First-principles data

Calculations on YMnInTe3 [Cmcm] with r2SCAN+rVV10 yield a nearest neighbours (Mn–Te) of 2.69 Å, a nearest neighbours (Y–Te) of 3.08 Å and a nearest neighbours (In–Te) of 3.48 Å.